Simulation summary

DD-PBE0 on HSE06 geometries run on c-indium sesquioxide, defect pair of a substitutional Zn impurity at the In site and an In vacancy (ZnIn–VIn), charge -1, spin 1/2, on the In site with 6 O at a mean 2.18 Å and the In site with 6 O at a mean 2.19 Å, about C1 symmetry, nucleus: In with 5 O at 2.09 to 2.20 Å, 3.36 Å from the atom with the most spin (remark: the isotropic part lacks core polarization) finished: isotropic hyperfine coupling constant a_iso for ¹¹⁵In = -30.2 MHz, axial component of the ¹¹⁵In hyperfine tensor, (A∥ − a_iso)/2 = 1.62 MHz
r2SCAN on HSE06 geometries run on monoclinic IGZO (#10), defect pair of a substitutional N impurity at the O site and an O vacancy (NO–VO), Ga and Zn ordered in rows, charge 0, spin 1/2, on the O site with 2 Ga and 2 Zn at a mean 1.99 Å and the O site with 2 Ga and 2 Zn at a mean 2.03 Å, about C1 symmetry, nucleus: In with 6 O at 2.15 to 2.23 Å, 3.64 Å from the atom with the most spin (remark: this charge is never the stable one; the isotropic part lacks core polarization) finished: isotropic hyperfine coupling constant a_iso for ¹¹⁵In = 93.4 MHz, axial component of the ¹¹⁵In hyperfine tensor, (A∥ − a_iso)/2 = 2.01 MHz